{"formula": "clean (111) surface of rhodium", "case": "surface Rh atom (bonded to 9 Rh, and to 2 C of the adsorbate; 0.2 Å above the adsorbate-free surface's top heavy atom) beside intact adsorbed CpH, coverage 1.01 per nm²", "xc": "r2SCAN ΔSCF on r2SCAN+rVV10 geometries", "remark": "its lab check passed, but had no case like this", "core-level Rh 3d5/2 binding energy (from the Fermi level, calibrated to one measured line) [eV]": 307.19, "core-level Rh 3d5/2 binding-energy shift (relative to the substrate's own line) [eV]": -0.03, "initial-state part of the Rh 3d5/2 shift (relative to the substrate's own line) [eV]": -0.29, "final-state (screening) part of the Rh 3d5/2 shift (relative to the substrate's own line) [eV]": 0.26}